Calculated properties

Compound	Space group	System	Theory	Remark	Result
lithium barium tantalum oxide (LiBa3Ta2O9)	P-3m1	neutral B_i center, supercell of 30 atoms	DFT-r2SCAN	-	density of states within about 0.4 eV of the Fermi level 0.118 states/eV per atom
RuNi3Si4	R3	Bi substituting for Si (next to 6 Ni, 1 Ru and 6 Si), 1 in 16	DFT-PBEsol	-	density of states within about 0.4 eV of the Fermi level 0.346 states/eV per atom
W-Ru-Co compound W2Ru5Co	Amm2	-	DFT-PBEsol	-	density of states within about 0.4 eV of the Fermi level 0.918 states/eV per atom
In5AlAs3Sb3	Amm2	neutral V_In center (5-fold site), supercell of 24 atoms	PBEsol+D3(BJ)	-	density of states within about 0.4 eV of the Fermi level 0.383 states/eV per atom
Pt-Zr-Sn compound Pt8ZrSn7	P-6m2	two solute atoms far from each other	rev-vdW-DF2	-	density of states within about 0.4 eV of the Fermi level 0.451 states/eV per atom
Au-Cu-Sn compound Au2CuSn	R3m	Zn_Au center (11-fold site), doped with 3.85% zinc	HISS	doubtful	density of states within about 0.4 eV of the Fermi level 0.226 states/eV per atom
Sr-Ca-Ag compound Sr3CaAg4	P4/mmm	-	DFT-r2SCAN	-	density of states within about 0.4 eV of the Fermi level 0.680 states/eV per atom
Cu-Zn compound Cu3Zn	I4/mmm	Ni_Cu center (site 2 of 2), 1/24 substitution	DFT-PBEsol	-	density of states within about 0.4 eV of the Fermi level 0.299 states/eV per atom
tantalum tungsten nitride (TaW3N4)	Pmm2	Mo_W center (site 2 of 3), 1/12 substitution	DFT-PBEsol	-	density of states within about 0.4 eV of the Fermi level 0.438 states/eV per atom
Co-Fe-Pt-Ni compound Co4FePtNi12	P-1	-	SOGGA11	-	density of states within about 0.4 eV of the Fermi level 1.339 states/eV per atom; spin polarisation near the Fermi level -55.89 %; largest spin moment on one atom 2.596 μB
CaIrInGa2Al	Pmma	Na_Ca center, 1/4 substitution	HISS	-	density of states within about 0.4 eV of the Fermi level 0.238 states/eV per atom
Sc8C2O	C2/m	neutral V_C center, supercell of 33 atoms	v2-sregTM	-	density of states within about 0.4 eV of the Fermi level 1.130 states/eV per atom
Y3MnAl3SiGe	P-6	-	DFT (LDA)	-	density of states within about 0.4 eV of the Fermi level 0.536 states/eV per atom; spin polarisation near the Fermi level -47.43 %; largest spin moment on one atom 1.632 μB; magnetocrystalline anisotropy (positive for an easy axis) -0.032 meV/atom; magnetocrystalline anisotropy per volume (positive for an easy axis) -0.279 MJ/m³; orbital moment of the most magnetic element 0.041 μB
Hf-Ni-Au compound HfNi4Au	F-43m	Li_Ni center, 1/16 substitution	r²SCAN+rVV10	-	density of states within about 0.4 eV of the Fermi level 0.666 states/eV per atom
ZrNiBi	F-43m	-	AM05	-	density of states within about 0.4 eV of the Fermi level 0.686 states/eV per atom
Ba-Ag-Ga-Al compound Ba2Ag3GaAl4	P-4m2	-	BEEF-vdW	-	density of states within about 0.4 eV of the Fermi level 0.588 states/eV per atom
Y3NiAl3Ge2	P31m	-	M06-SX	-	density of states within about 0.4 eV of the Fermi level 0.297 states/eV per atom
niobium chromium aluminum carbide (Nb3CrAl2C2)	P3m1	In_Al center (15-fold site), 1/8 substitution	DFT-HSE06	-	density of states within about 0.4 eV of the Fermi level 0.311 states/eV per atom
W-Mo-Ru-Ir compound W3Mo3RuIr	R3	Pt_Ir center, 1/4 substitution	DFT-r2SCAN	-	density of states within about 0.4 eV of the Fermi level 0.955 states/eV per atom
V-Pd compound V2Pd	P4/nmm	-	DFT-PBEsol	-	density of states within about 0.4 eV of the Fermi level 0.938 states/eV per atom; shear modulus (Hill average) 56.67 GPa; Young's modulus (Hill average) 155.4 GPa; elastic constant C11 279.6 GPa; elastic constant C12 158.7 GPa; elastic constant C13 168.9 GPa
calcium aluminum silicide (CaAlSi)	I41md	Ga_Si center, 1/10 substitution	HSE12	-	density of states within about 0.4 eV of the Fermi level 0.261 states/eV per atom
lanthanum palladium silicide (La2PdSi3)	Fmmm	neutral Si_Pd center, supercell of 24 atoms	DFT-PBEsol	-	density of states within about 0.4 eV of the Fermi level 0.395 states/eV per atom
Ti-W-Mo-Al compound TiW2Mo4Al	R-3m	-	vdW-DF-C09	-	density of states within about 0.4 eV of the Fermi level 0.800 states/eV per atom
titanium oxide (Ti4O5)	I4/m	C_O center (5-fold site), 1/20 substitution	DFT-r2SCAN	-	density of states within about 0.4 eV of the Fermi level 0.403 states/eV per atom